First-principles data

When the ligand transfer F* + Al(CH3)3 → CH3* + AlF(CH3)2, which hands CH3 to a top Si atom (originally bonded to 3 O and 1 F) on amorphous SiO2 (4.1 F nm⁻²) (1.45 nm² cell) is calculated with r2SCAN+rVV10 (remark: one patch of a glass that a learned potential made), the q_TS(Si) of the reacting atom (Bader) is 3.31 e, the q_TS(F) of the reacting atom (Bader) is -0.92 e, the q_TS(Al) of the reacting atom (Bader) is 2.43 e and the q_TS(C) of the reacting atom (Bader) is -0.81 e.

We ran r2SCAN+rVV10 on the etch step (*N)2(*NH)SiH + HCl(g) → (*N)2(*NH)SiCl + H2(g) (HCl replacing H) on β-Si3N4(0001) with NH2 and NH coverages of 6.0 and 6.0 nm⁻² (1.50 nm² cell) (remark: charges from the smooth valence density) and found that its atoms-in-molecules charge on the reacting silicon atom in the transition structure is 3.02 e and its atoms-in-molecules charge on the reacting chlorine atom in the transition structure is -0.74 e.